Task: estimate the PBEsol result for LiBaP (P-62m) (+0.8% (0001) biaxial strain).
Answer: elastic strain energy 0.586 meV per atom and mean in-plane stress σ∥ (positive = tensile) 0.467 GPa

Task: estimate the RPBE result for tetragonal BaTiO3 (P4mm) (-1.2% (001) biaxial strain).
Answer: elastic strain energy 2.418 meV per atom and mean in-plane stress σ∥ (positive = tensile) -2.199 GPa